crystal & space group & system & functional & remark & result \\
\hline
amorphous InGaZnO4 & - & H atom (neighbours In at 1.80 Å (which has 4 O), Zn at 1.93 Å (4 O); nearest O at 2.69 and 2.73 Å) at an O vacancy holding one H (charge -1; as H on metal; the missing O was bonded to 2 In and 2 Zn; nearest metals In at 2.0 Å, Zn at 2.0 Å, In at 2.5 Å, Zn at 2.8 Å and Ga at 3.6 Å) & r2SCAN & such values missed their lab check, which had only other elements; a learned potential made the glass; it may ionize in a larger cell; metals trap two of the electrons, and in HSE06 such forms are almost never as stable as charge +1 & C_Q(²H) 0.047 MHz; asymmetry η$_{Q}$ of the quadrupole coupling tensor 0.38 \\
splitting of adsorbed SiH$_{3}$Cl into adsorbed SiH$_{2}$Cl and one hydrogen adatom on Si-terminated CoSi$_{2}$(111) with silicon predeposited at an areal density of 16.1 atoms/nm² & - & 1.12 nm² cell & optB88-vdW//rev-vdW-DF2 & the same calculation in rev-vdW-DF2 missed its lab check on clean surfaces' barriers; DFT didn't follow the whole path & forward barrier E$_{a}$,fwd, referenced to the adsorbed reactant 0.66 eV; reverse barrier referenced to the products adsorbed separately 1.50 eV; E$_{TS}$ − E(gas-phase reactant) 0.32 eV \\
gallium(III) nitride & - & Al$_{\mathrm{Ga}}$–Va$_{\mathrm{Ga}}$ complex, charge -2, spin 1/2, about C1 symmetry, nucleus: Ga with 4 N at 1.94 to 1.96 Å, 4.74 Å from the atom with the most spin & DD-PBE0 on HSE06 geometries & the isotropic part lacks core polarization & gallium-69 contact hyperfine constant 7.39 MHz; anisotropic part (A∥ − a$_{iso}$)/2 of the ⁶⁹Ga hyperfine interaction 1.94 MHz \\
In3AlAs4 & P-43m & interstitial Zn, an ordered alloy & DD-RSH-CAM & a further charge may be stable; a lower state may be missing; this method missed its lab check & highest stable charge state 2 e; minimum stable charge state 0.00 e \\
single Zr atom on free-standing graphene with a six-atom vacancy (one ring removed) whose 6 edge atoms are each terminated by one F & - & where it lands & r2SCAN+rVV10 & this method missed its lab check & atom–sheet distance, measured from the sheet's mid-plane 1.93 angstrom \\
aluminum antimonide & - & P$_{\mathrm{Sb}}$ center, neutral & PBEsol (partly with r2SCAN force constants) + T-matrix and Boltzmann transport & the same calculation in r2SCAN missed its lab check & defect concentration n$_{d}$ that lowers κ$_{L}$ by 10% at 300 K 1.3e+19 cm^-3; defect concentration n$_{d}$ that lowers κ$_{L}$ by 50% at 300 K 2.1e+20 cm^-3 \\
Cu$_{2}$O(100) with 5.6×10¹⁴ cm⁻² bridging OH (copper native oxide model) & - & reaction C6H11O* + H2 → C6H12O + H* at a full inhibitor layer of 3-hexyne (bound by hexyne + H* → C6H11*; 2.8 per nm²), 1.43 nm² cell & r2SCAN+rVV10 & an unconfirmed saddle & d$_{TS}$(H–O) of the bond formed in the reaction 1.54 angstrom; d$_{TS}$(H–Cu) of the bond formed in the reaction 1.57 angstrom; H-H distance at the transition state, for a bond that the reaction breaks 0.88 angstrom; shorter of the two scissile oxygen–copper bond distances at the transition state 1.85 angstrom; oxygen–copper distance in the transition state for the longer of the two such bonds broken in the reaction 2.80 angstrom; lower bound for the imaginary normal-mode frequency of the first-order saddle point 29 cm^-1 \\
Si$_{44}$N$_{62}$H$_{26}$ model of a-SiN:H with 20% hydrogen content & - & reaction Si-N + H2 → Si-H + H-N of one molecule with one Si-N bond, at one 1.75 Å bond picked for a low transition state, with the attacked Si bonded to 4 N, and the leaving N to 3 Si at angles of 116° and 133° to the bond & transition-state theory on r2SCAN+rVV10 & not checked against measurements; the glass is a bond-switching model; other bonds change too; the attacked bond doesn't fully break; no tunnelling or back reaction & log10(A/s⁻¹) at 900 °C (ZPE term included in A) 12.0 \\